formula & case & method & remark & oxygen-17 quadrupolar coupling C_Q [MHz] \\
\hline
InGaZnO$_{4}$ in a low-density amorphous state at 5.24 g/cm³ & O atom (bonded to 1 In and 2 Zn; 3.42 Å from the defect) at an O vacancy (charge +2; the missing O was bonded to 2 In and 2 Zn; nearest metals Zn at 2.3 Å, In at 2.5 Å, Zn at 3.1 Å, Ga at 3.3 Å and In at 3.3 Å) & LAK on r²SCAN geometries & such values missed their lab check; a learned potential made the glass & 5.00 \\